{"formula": "Σ7 (111) twist grain boundary in fcc Rh", "xc": "PBEsol + Landauer transport", "remark": "the same calculation in r2SCAN missed its lab check", "resistance–area product (RA) [fΩ m²]": 0.263, "average probability of electron reflection [%]": 36.6, "Landauer conductance per unit area [×10¹⁵ S/m²]": 1.394}